Calculations on ordered AlAs0.8Sb0.2 (space group I-4, tetragonal) with DFT (PBEsol) yield an elastic constant C13 of 51.22 GPa, an elastic constant C33 of 101.3 GPa, an elastic constant C44 of 47.72 GPa, a Poisson's ratio (Hill average) of 0.270, a Vickers hardness (empirical estimate) of 5.556 GPa and a longitudinal speed of sound in a polycrystal of 5.520 km/s.
Calculations on Co3GaMg2 (space group R-3m, rhombohedral) with r2SCAN meta-GGA yield an elastic constant C13 of 53.42 GPa, an elastic constant C33 of 233.9 GPa, an elastic constant C44 of 54.84 GPa, a largest spin moment on one atom of 1.609 μB, a Poisson's ratio (Hill average) of 0.257 and a longitudinal speed of sound in a polycrystal of 5.948 km/s.
Calculations on S3SeVW (space group P3m1, trigonal) with r²SCAN+D3(BJ) yield an elastic constant C13 of 9.94 GPa, an elastic constant C33 of 51.55 GPa, an elastic constant C44 of 14.62 GPa, a largest spin moment on one atom of 0.966 μB and a Poisson's ratio (Hill average) of 0.222.
With HSE06+D3, we obtain for carbon oxysulfide (space group R3m, rhombohedral) an elastic constant C13 of 0.85 GPa, an elastic constant C33 of 21.69 GPa, an elastic constant C44 of 1.49 GPa and a Poisson's ratio (Hill average) of 0.280.
With DFT (PBEsol), we obtain for TaMnPd6 (space group P4/mmm) (at 10 GPa) an elastic constant C13 of 204.4 GPa, an elastic constant C33 of 345.6 GPa, an elastic constant C44 of 144.9 GPa, a largest spin moment on one atom of 3.971 μB, a Poisson's ratio (Hill average) of 0.313 and a longitudinal speed of sound in a polycrystal of 5.561 km/s.
With r2SCAN meta-GGA, we obtain for CoIrMo4Si2 (space group P-4m2, tetragonal) an elastic constant C13 of 209.1 GPa, an elastic constant C33 of 343.2 GPa, an elastic constant C44 of 69.50 GPa, a largest spin moment on one atom of 1.462 μB, a Poisson's ratio (Hill average) of 0.374 and a longitudinal speed of sound in a polycrystal of 5.796 km/s.
Calculations on TiIn3C3 (space group P63/mmc) (on the lattice of ScIn3C3) with DFT (PBEsol) yield an elastic constant C13 of 78.77 GPa, an elastic constant C33 of 102.1 GPa, an elastic constant C44 of 51.65 GPa, a largest spin moment on one atom of 0.592 μB, a Poisson's ratio (Hill average) of 0.363 and a longitudinal speed of sound in a polycrystal of 4.704 km/s.
Calculations on HfPt2S6 (space group P-31m) with DFT-LDA yield an elastic constant C13 of 24.44 GPa, an elastic constant C33 of 35.39 GPa, an elastic constant C44 of 1.62 GPa and a Poisson's ratio (Hill average) of 0.381.
Calculations on SrAu2 (space group P6/mmm) with DFT (PBEsol) yield an elastic constant C13 of 37.44 GPa, an elastic constant C33 of 52.22 GPa, an elastic constant C44 of 23.15 GPa, a Poisson's ratio (Hill average) of 0.356, a longitudinal speed of sound in a polycrystal of 2.806 km/s and a transverse speed of sound in a polycrystal of 1.328 km/s.
Calculations on Co4CuIn3 (space group P4/mmm) with DFT (PBEsol) yield an elastic constant C13 of 129.9 GPa, an elastic constant C33 of 221.6 GPa, an elastic constant C44 of 96.45 GPa, a largest spin moment on one atom of 0.990 μB, a Poisson's ratio (Hill average) of 0.342 and a longitudinal speed of sound in a polycrystal of 4.743 km/s.
With SOGGA, we obtain for ditantalum silicide (space group I4/mmm, tetragonal) an elastic constant C13 of 132.5 GPa, an elastic constant C33 of 429.3 GPa, an elastic constant C44 of 88.77 GPa, a Poisson's ratio (Hill average) of 0.294, a longitudinal speed of sound in a polycrystal of 5.103 km/s and a transverse speed of sound in a polycrystal of 2.755 km/s.
With r2SCAN meta-GGA, we obtain for Co2Fe4MnPt (space group I4/mmm, tetragonal) an elastic constant C13 of 135.0 GPa, an elastic constant C33 of 225.8 GPa, an elastic constant C44 of 112.3 GPa, a largest spin moment on one atom of 3.269 μB, an orbital moment of the most magnetic element of 0.056 μB and a Poisson's ratio (Hill average) of 0.289.
With DFT (PBEsol), we obtain for PtAg3 (space group I4/mmm) (on the lattice of PtZn3) an elastic constant C13 of 291.8 GPa, an elastic constant C33 of 404.4 GPa, an elastic constant C44 of 112.4 GPa and a Poisson's ratio (Hill average) of 0.399.
Calculations on GaOs2W (space group P4/mmm, tetragonal) with DFT (PBEsol) yield an elastic constant C13 of 281.0 GPa, an elastic constant C33 of 375.9 GPa, an elastic constant C44 of 168.4 GPa, a Poisson's ratio (Hill average) of 0.329, a longitudinal speed of sound in a polycrystal of 5.064 km/s and a transverse speed of sound in a polycrystal of 2.554 km/s.
With r2SCAN meta-GGA, we obtain for CsScSSe (space group R3m) an elastic constant C13 of 25.02 GPa, an elastic constant C33 of 99.67 GPa, an elastic constant C44 of 27.62 GPa, a Poisson's ratio (Hill average) of 0.245, a longitudinal speed of sound in a polycrystal of 4.410 km/s and a transverse speed of sound in a polycrystal of 2.563 km/s.
Calculations on CGeLaMn2Si (space group P4mm, tetragonal) with DFT (PBEsol) yield an elastic constant C13 of 84.88 GPa, an elastic constant C33 of 260.7 GPa, an elastic constant C44 of 115.5 GPa, a largest spin moment on one atom of 0.399 μB, a Poisson's ratio (Hill average) of 0.222 and a longitudinal speed of sound in a polycrystal of 6.716 km/s.
With DFT (PBEsol), we obtain for BaHLuTe2 (space group P4/mmm, tetragonal) an elastic constant C13 of 11.49 GPa, an elastic constant C33 of 83.62 GPa, an elastic constant C44 of 17.01 GPa, a Poisson's ratio (Hill average) of 0.249, a longitudinal speed of sound in a polycrystal of 3.512 km/s and a transverse speed of sound in a polycrystal of 2.031 km/s.
With r2SCAN meta-GGA, we obtain for LiLaTe2 (space group R-3m) an elastic constant C13 of 18.61 GPa, an elastic constant C33 of 46.40 GPa, an elastic constant C44 of 12.74 GPa, a Poisson's ratio (Hill average) of 0.282, a longitudinal speed of sound in a polycrystal of 3.183 km/s and a transverse speed of sound in a polycrystal of 1.754 km/s.
With DFT (PBEsol), we obtain for ClLuO4Sb2 (space group P4/mmm, tetragonal) an elastic constant C13 of 36.16 GPa, an elastic constant C33 of 104.2 GPa, an elastic constant C44 of 30.45 GPa, a Poisson's ratio (Hill average) of 0.266, a longitudinal speed of sound in a polycrystal of 4.622 km/s and a transverse speed of sound in a polycrystal of 2.609 km/s.
With r2SCAN meta-GGA, we obtain for ordered PbSe0.8Te0.2 (space group I4/m, tetragonal) an elastic constant C13 of 12.23 GPa, an elastic constant C33 of 119.2 GPa, an elastic constant C44 of 15.74 GPa, a Poisson's ratio (Hill average) of 0.266, a longitudinal speed of sound in a polycrystal of 3.262 km/s and a transverse speed of sound in a polycrystal of 1.843 km/s.
With optB88-vdW, we obtain for Hg2MgTe4Zn (space group I-42m, tetragonal) an elastic constant C13 of 37.54 GPa, an elastic constant C33 of 51.50 GPa, an elastic constant C44 of 17.30 GPa, a Poisson's ratio (Hill average) of 0.366, a longitudinal speed of sound in a polycrystal of 3.153 km/s and a transverse speed of sound in a polycrystal of 1.451 km/s.
With DFT (PBEsol), we obtain for BeZn3S3Se (space group P3m1) an elastic constant C13 of 44.47 GPa, an elastic constant C33 of 158.9 GPa, an elastic constant C44 of 30.85 GPa, a Poisson's ratio (Hill average) of 0.297, a longitudinal speed of sound in a polycrystal of 5.502 km/s and a transverse speed of sound in a polycrystal of 2.958 km/s.
Calculations on BaCaPCl (space group R3m) with DFT (PBEsol) yield an elastic constant C13 of 21.93 GPa, an elastic constant C33 of 47.26 GPa, an elastic constant C44 of 16.14 GPa, a Poisson's ratio (Hill average) of 0.288, a longitudinal speed of sound in a polycrystal of 4.004 km/s and a transverse speed of sound in a polycrystal of 2.184 km/s.
With DFT (PBEsol), we obtain for C2GaInLa2O2 (space group P3m1, trigonal) an elastic constant C13 of 89.53 GPa, an elastic constant C33 of 171.5 GPa, an elastic constant C44 of 62.36 GPa, a Poisson's ratio (Hill average) of 0.294, a longitudinal speed of sound in a polycrystal of 5.572 km/s and a transverse speed of sound in a polycrystal of 3.008 km/s.
With HSE06 hybrid DFT, we obtain for CCr3HfN3 (space group P4/mmm, tetragonal) an elastic constant C13 of 92.66 GPa, an elastic constant C33 of 546.8 GPa, an elastic constant C44 of 176.8 GPa, a largest spin moment on one atom of 2.686 μB, a Poisson's ratio (Hill average) of 0.188 and a longitudinal speed of sound in a polycrystal of 8.047 km/s.
Calculations on Cd5Sc4Ti (space group P4/mmm, tetragonal) with r2SCAN meta-GGA yield an elastic constant C13 of 65.06 GPa, an elastic constant C33 of 99.45 GPa, an elastic constant C44 of 65.98 GPa, a largest spin moment on one atom of 1.145 μB and a Poisson's ratio (Hill average) of 0.296.
With r2SCAN meta-GGA, we obtain for CrCuTa2 (space group P4/mmm, tetragonal) an elastic constant C13 of 165.1 GPa, an elastic constant C33 of 280.2 GPa, an elastic constant C44 of 37.31 GPa, a Poisson's ratio (Hill average) of 0.389, a longitudinal speed of sound in a polycrystal of 4.580 km/s and a transverse speed of sound in a polycrystal of 1.952 km/s.
Calculations on zinc indium selenide (space group P-42m, tetragonal) with HSE06 hybrid DFT yield an elastic constant C13 of 28.36 GPa, an elastic constant C33 of 51.83 GPa, an elastic constant C44 of 29.15 GPa, a Poisson's ratio (Hill average) of 0.264, a longitudinal speed of sound in a polycrystal of 3.522 km/s and a transverse speed of sound in a polycrystal of 1.996 km/s.
Calculations on Pt4PdNi5 (space group P4/mmm) with DFT-LDA yield an elastic constant C13 of 206.8 GPa, an elastic constant C33 of 292.1 GPa, an elastic constant C44 of 138.6 GPa, a largest spin moment on one atom of 0.651 μB, a magnetocrystalline anisotropy (positive for an easy axis) of 0.520 meV/atom and a magnetocrystalline anisotropy per volume (positive for an easy axis) of 6.695 MJ/m³.
With r2SCAN meta-GGA, we obtain for arsenic(III) oxide (space group P-42_1c, tetragonal) an elastic constant C13 of 3.25 GPa, an elastic constant C33 of 112.4 GPa, an elastic constant C44 of 6.44 GPa, a Poisson's ratio (Hill average) of 0.191, a longitudinal speed of sound in a polycrystal of 2.693 km/s and a transverse speed of sound in a polycrystal of 1.664 km/s. Experimentally, As2O3 (amorphous) has a Poisson's ratio of 0.32.
With DFT (PBEsol), we obtain for AlMg2Ti (space group P4/mmm, tetragonal) an elastic constant C13 of 42.17 GPa, an elastic constant C33 of 133.0 GPa, an elastic constant C44 of 66.97 GPa and a Poisson's ratio (Hill average) of 0.234.
With HSE06 hybrid DFT, we obtain for CdPb4S2Se3 (space group R-3m, rhombohedral) an elastic constant C13 of 42.40 GPa, an elastic constant C33 of 83.58 GPa, an elastic constant C44 of 28.18 GPa, a Poisson's ratio (Hill average) of 0.319, a longitudinal speed of sound in a polycrystal of 3.381 km/s and a transverse speed of sound in a polycrystal of 1.743 km/s.